Calculations on an isolated system of one neutral tin atom and one neutral mercury atom (state: lowest found, energy reference: free atoms) with scalar-relativistic CCSD(T) (remark: not checked against measurements) yield a pair interaction energy at an interatomic distance of 1.5 Å of 39.70 eV, a pair interaction energy at an interatomic distance of 1.6 Å of 25.78 eV, a pair interaction energy at an interatomic distance of 1.8 Å of 10.68 eV, a pair interaction energy at an interatomic distance of 2 Å of 4.144 eV, a pair interaction energy at an interatomic distance of 2.2 Å of 1.324 eV and a pair interaction energy at an interatomic distance of 2.4 Å of 0.154 eV.

Calculations on an isolated pair of neutral Ar atoms (lowest electronic state found, relative to the separate atoms) with scalar-relativistic Hartree-Fock (remark: the same calculation in r2SCAN missed its lab check on noble gases' repulsion below 80 eV) yield a pair interaction energy at an interatomic distance of 2.8 Å of 0.353 eV, a pair interaction energy at an interatomic distance of 3 Å of 0.175 eV and a pair interaction energy at an interatomic distance of 3.25 Å of 0.072 eV.

With scalar-relativistic Hartree-Fock, we obtain for an isolated system of one neutral gallium atom and one neutral bismuth atom (state: lowest found, energy reference: free atoms) (remark: not checked against measurements) a pair interaction energy at an interatomic distance of 0.35 Å of 8928.8 eV, a pair interaction energy at an interatomic distance of 0.4 Å of 6164.8 eV, a pair interaction energy at an interatomic distance of 0.45 Å of 4369.1 eV, a pair interaction energy at an interatomic distance of 0.5 Å of 3123.3 eV, a pair interaction energy at an interatomic distance of 0.6 Å of 1657.3 eV and a pair interaction energy at an interatomic distance of 0.7 Å of 949.2 eV.

With scalar-relativistic MP2, we obtain for an isolated system of one neutral vanadium atom and one neutral gallium atom (state: lowest found, energy reference: free atoms) (remark: not checked against measurements) a pair interaction energy at an interatomic distance of 0.25 Å of 7734.9 eV, a pair interaction energy at an interatomic distance of 0.3 Å of 5009.9 eV, a pair interaction energy at an interatomic distance of 0.35 Å of 3432.3 eV, a pair interaction energy at an interatomic distance of 0.4 Å of 2446.8 eV, a pair interaction energy at an interatomic distance of 0.45 Å of 1701.3 eV and a pair interaction energy at an interatomic distance of 0.5 Å of 1200.3 eV.

Calculations on an isolated system of one neutral zinc atom and one neutral krypton atom (state: lowest found, energy reference: free atoms) with scalar-relativistic MP2 (remark: not checked against measurements) yield a pair interaction energy at an interatomic distance of 1.4 Å of 23.61 eV, a pair interaction energy at an interatomic distance of 1.5 Å of 16.25 eV, a pair interaction energy at an interatomic distance of 1.6 Å of 11.34 eV, a pair interaction energy at an interatomic distance of 1.8 Å of 5.811 eV, a pair interaction energy at an interatomic distance of 2 Å of 3.189 eV and a pair interaction energy at an interatomic distance of 2.2 Å of 1.835 eV.

With scalar-relativistic r2SCAN, we obtain for an isolated system of one neutral lithium atom and one neutral tellurium atom (state: lowest found, energy reference: free atoms) (remark: not checked against measurements) a pair interaction energy at an interatomic distance of 0.1 Å of 10379.8 eV, a pair interaction energy at an interatomic distance of 0.125 Å of 7171.3 eV, a pair interaction energy at an interatomic distance of 0.15 Å of 5241.1 eV, a pair interaction energy at an interatomic distance of 0.2 Å of 3120.8 eV, a pair interaction energy at an interatomic distance of 0.25 Å of 1991.5 eV and a pair interaction energy at an interatomic distance of 0.3 Å of 1321.2 eV.

With scalar-relativistic r2SCAN, we obtain for an isolated system of one neutral hydrogen atom and one neutral phosphorus atom (state: lowest found, energy reference: free atoms) (remark: not checked against measurements) a pair interaction energy at an interatomic distance of 1.2 Å of -2.514 eV.

Calculations on an isolated pair of neutral Ge and Ru atoms (lowest electronic state found, relative to the separate atoms) with scalar-relativistic ωB97M-V (remark: not checked against measurements) yield a pair interaction energy at an interatomic distance of 1.3 Å of 36.26 eV, a pair interaction energy at an interatomic distance of 1.4 Å of 21.24 eV, a pair interaction energy at an interatomic distance of 1.5 Å of 11.74 eV, a pair interaction energy at an interatomic distance of 1.6 Å of 5.761 eV, a pair interaction energy at an interatomic distance of 1.8 Å of -0.437 eV and a pair interaction energy at an interatomic distance of 2 Å of -2.538 eV.